Calculated properties

| crystal | space group | system | functional | O–Si–O bond angle [deg] |
|---|---|---|---|---|
| ordered Hf<sub>0.5</sub>Zr<sub>0.5</sub>O<sub>2</sub> | Pc | silicon-vacancy pair (Si<sub>Hf</sub>–V<sub>O</sub>), polar orthorhombic phase, Hf and Zr in alternate (001) planes, charge -1, at a 3-fold site of O, C1 symmetry, atom: the defect's Si, with 2 O as neighbours | r²SCAN | 99 |